When (ethylcyclopentadienyl)(pyrrolyl)ruthenium adsorbed on a full inhibitor layer of acetylacetone (enol) (bound by Hacac → C5H7O2* + ½ H2; 3.4 per nm²) on bare TiN(100) (1.78 nm² cell) is calculated with r2SCAN+rVV10 (remark: its electronic state is in doubt), the d_min(H_molecule–C_inhibitor) is 2.68 Å, the vertical distance of the precursor's Ru above the undisturbed layer's highest heavy atom is 3.7 Å and the net molecular charge in the adsorbed state (Bader partitioning) is 0.00 e.
When the reaction Al(iBu)3 → C12H26Al* + H* (by C-H scission; Al(iBu)3 = triisobutylaluminium) at a full inhibitor layer of butanethiol (bound by BuSH → C4H9S* + ½ H2; 6.1 per nm²), less one molecule per cell, on clean (110) surface of tungsten (surface cell area 1.48 nm²) is calculated with r2SCAN+rVV10 (remark: an unconfirmed saddle; the reference layer relaxed to a lower form), the QTAIM charge of the reacting W atom at the transition state is 0.32 e, the QTAIM charge of the reacting C atom at the transition state is -0.24 e and the QTAIM charge of the reacting H atom at the transition state is -0.19 e.
When the reaction C6H9* + H2 → BuCCH + H* at a full inhibitor layer of 1-hexyne (bound by BuCCH → C6H9* + ½ H2; 6.3 per nm²) on clean (0001) surface of ruthenium (surface cell area 1.57 nm²) is calculated with optB88-vdW//r2SCAN+rVV10 (remark: r2SCAN+rVV10 missed its lab check on layers' densities and losses), the ΔE_rxn (separated reactants → adsorbed products) is -0.14 eV, the reaction energy including product desorption, relative to the separated reactants is 1.45 eV and the desorption energy E_des of the gas-phase product is 1.58 eV.
We ran transition-state theory on r2SCAN+rVV10 on the reaction Hf(NMe2)4 → C8H23HfN4* + H* (by C-H scission; Hf(NMe2)4 = tetrakis(dimethylamido)hafnium) at a full inhibitor layer of isopropanol (bound by iPrOH → C3H7O* + ½ H2; 3.4 per nm²) on clean (111) surface of copper (surface cell area 1.48 nm², p = 10 Pa) (remark: not checked against measurements; with estimated vibrations) and found that its log10 of the prefactor of the reaction from the adsorbed state in s⁻¹ at 250 °C is 9.9 and its base-10 logarithm of the unimolecular rate constant from the adsorbed state in s⁻¹ at 250 °C is -1.8.
We ran transition-state theory on ωB97M-V//r2SCAN+rVV10 on the reaction O-H* + HfCpCl3 → O-HfCl3* + CpH (HfCpCl3 = trichloro(cyclopentadienyl)hafnium) at a full inhibitor layer of acetylacetone (enol) (bound by Hacac + OH* → C5H7O2* + H2O; 3.3 per nm²) on amorphous HfO2 with 6.7 OH per nm² (1.19 nm² cell, gas at 10 Pa) (remark: not checked against measurements; a surface atom is drawn up, over an unknown barrier; an unconfirmed saddle; one patch of a glass that a learned potential made; with estimated vibrations) and found that its base-10 logarithm of the unimolecular rate constant from the adsorbed state in s⁻¹ at 250 °C is -9.8.
We ran transition-state theory on optB88-vdW//r2SCAN+rVV10 on the reaction [C6H6O3P]* + Ru(tmm)(CO)3 → [C6H6O3P]Ru(tmm)(CO)2* + CO (Ru(tmm)(CO)3 = tricarbonyl(trimethylenemethane)ruthenium) at a full inhibitor layer of phenylphosphonic acid (bound by PhPO3H2 + OH* → PC6H6O3* + H2O; 3.4 per nm²) on a-SiO2 (4.1 OH/nm²) (surface cell area 1.45 nm², p = 10 Pa) (remark: not checked against measurements; an unconfirmed saddle; one patch of a glass that a learned potential made; the slab has a lower form; with estimated vibrations) and found that its log10 of the net rate per site in s⁻¹ at 150 °C, ignoring competing reactions is -14.2, its log10 of the net rate per site in s⁻¹ at 250 °C, ignoring competing reactions is -11.8 and its log10 of the net rate per site in s⁻¹ at 350 °C, ignoring competing reactions is -10.2.